Formula, Space group, Case, Functional, Remark, Result, expt.
Pb3PdO4, I4/mmm, -, r²SCAN, -, D_calc 10.24 g/cm3; mean NN distance 2.250 Å; cell length a 6.201 Å; lattice constant c 6.682 Å; mean bond length at the Pb site for 4-fold coordination 2.629 Å, -
Pb3CdTe4, R-3m, "Cd_Te× defect (next to 3 Cd and 3 Pb), 32-atom cell, from the pure elements", r²SCAN, -, defect formation enthalpy ΔH_f 2.20 eV, -
W2RhAl5, P4/mmm, "neutral Al vacancy (next to 6 Al, 2 Rh and 4 W), 32-atom cell", r²SCAN, -, average displacement of first-nearest-neighbor atoms away from the defect site -0.053 Å; maximum change in position of a host atom 0.119 Å, -
Cs4BeP2, R-3m, "V_Cs× defect (16-fold site), 28-atom cell", mBEEF, -, maximum local spin moment 0.056 μB, -
L21 NbCo2Al, -, "Nb_Co× defect, 32-atom cell, from the pure elements", GGA-PBEsol, -, defect formation enthalpy ΔH_f 1.87 eV, -
ordered Sn0.5Ge0.5Se2, C2/c, -, r²SCAN+D3(BJ), -, E_f -0.29 eV per atom, -
ZrTiCu, P4/nmm, -, PET-OMat-S (machine-learned potential), -, G_VRH 34.12 GPa; polycrystalline Young's modulus (Hill) 92.28 GPa; elastic stiffness constant C11 122.1 GPa; elastic stiffness constant C12 94.62 GPa; elastic stiffness constant C13 84.80 GPa; elastic stiffness constant C33 173.2 GPa, -
Ag2S, Cmcm, "Pt_Ag defect (6-fold site), 1 in 16", optB86b-vdW, -, calculated max. energy gap near E_F 0.785 eV; calculated energy gap between occupied and unoccupied states 0.000 eV, undoped Ag2S (P21/c): band gap = 1.1 eV (approximate value)
Ta2WVS8, P-6m2, "Nb_Ta defect, 1 in 6", r²SCAN, doubtful, net spin magnetisation per cell 6.441 μB, -
Bi2Sb2S3Te3, Pm, "sheet, 1 layer", TASK, -, ionization potential 5.40 eV, -
WTi2VC4, C2/m, "(010) slab, 7.5 Å film", GGA-PBEsol, -, surface energy per unit area 3.51 J m⁻², -
MnAu3, Fmmm, "Mn_Au× defect (site 1 of 3), 32-atom cell", HSE, -, density of states within about 0.4 eV of the Fermi energy 0.231 states/eV per atom; spin polarisation in the vicinity of the Fermi level -6.81 %; net spin magnetisation per cell 4.199 μB; maximum local spin moment 4.579 μB, -
CaCuBi, F-43m, "(110) surface, 4.7 Å film", r²SCAN, -, ionization potential 2.94 eV, -
Zr3Au2Zn4, C2/m, "(001) slab, 14.0 Å film", HSE, -, workfunction 4.19 eV, -
Mg2SeI2, P-3m1, "nanosheet, 1 layer", SCAN+rVV10, -, ionization potential 6.45 eV, -
NbPtS2Te2, -, sheet, WC, -, density of states within about 0.4 eV of the Fermi energy 0.503 states/eV per atom, -